Calculated properties

Task: estimate the DFT-PBEsol result for a neutral oxygen vacancy (6-fold site) in hexagonal La2O3 (P-3m1) (30-atom supercell, La-rich conditions).
Answer: formation energy E_f 0.56 eV

Q: What does DFT-PBE give for a neutral magnesium vacancy in MgSiO3 (R32) (40-atom cell, μi = μi(pure element))?
A: The formation energy E_f is 7.51 eV.

Q: What does DFT-PBE give for SrPb2F6 (P-3m1)?
A: The calculated bandgap is 4.75 eV.

Task: estimate the DFT-PBEsol result for Ti2Sn (P63/mmc).
Answer: unit-cell parameter a 4.691 angstrom and cell length c 5.566 angstrom
Measurements on it find a = 4.653, c = 5.7 Å (Ni2In type).

Task: estimate the DFT-PBE result for a Ta2O5(010) slab (Cmmm) (6.6 Å thick layer).
Answer: calculated bandgap 1.92 eV
Experimentally, bulk Ta2O5 (phase not stated) has a band gap of 4.0 eV.

Q: What does DFT-r2SCAN give for phosphorus at the carbon position (next to 2 Mo, 3 Ta and 1 W) in ordered TaW0.5Mo0.5C2 (C2) (1-in-12 replacement)?
A: The electronic density of states near the Fermi level (within about 0.4 eV) is 0.470 states/eV per atom.

Q: What does SevenNet-0 (machine-learned potential) give for Rb2FBr (P4/mbm)?
A: The formation energy is -2.17 eV atom⁻¹.

Task: estimate the DFT-r2SCAN result for gallium at the silicon position (3-fold site) in Si2CGe (P3m1) (1-in-18 replacement).
Answer: substitution energy E_sub -1.42 eV